Computed values

formula & case & theory & remark & result \\
\hline
InGaZnO$_4$ (amorphous, low density, 4.75 g/cm³) & Zn atom (neighbours O at 1.96, 1.96 and 2.15 Å; H at 1.73 Å; nearest metal Zn at 2.63 Å; 1.73 Å from the defect) at an O vacancy holding one H (charge +1; as H on metal; the missing O was bonded to 2 In and 1 Ga; nearest metals Ga at 1.9 Å, In at 2.4 Å, In at 2.9 Å, Zn at 3.3 Å and Zn at 4.0 Å) & HSE06 ΔSCF on r2SCAN geometries & not checked against measurements; a learned potential made the glass; without the cell's charged background, about 0.2 eV higher per unit of positive charge & core-electron binding energy shift ΔCEBE of Zn 2p from the Zn mean in the defect-free film 0.58 eV \\
dried a-SiO$_2$ with strained, exposed Si sites and 1.4 free OH/nm² & reaction [C4H9S]* + MoCl5 → Cl* + [C4H9S]MoCl4 at a full inhibitor layer of butanethiol (bound by BuSH → C4H9S* + H*; 0.7 per nm²), 1.45 nm² supercell, gas pressure 10 Pa & transition-state theory on rev-vdW-DF2//r2SCAN+rVV10 & not checked against measurements; an unconfirmed saddle; one patch of a glass that a learned potential made; the slab has a lower form; with estimated vibrations & Arrhenius activation energy of the reaction from the adsorbed state at 400 °C 0.86 eV; log10[k(400 °C)/s⁻¹] for the adsorbed precursor state reacting 6.8; log10(k_−1/s⁻¹) for the reverse step at 400 °C 5.3; log10 of the reactive sticking probability at 400 °C -6.8 \\